Computed values

GGA-PBEsol gives a (010)-oriented surface of Mg3SSe2 (Cc) (18.6 Å thick film) a computed smallest direct gap of 2.775 eV.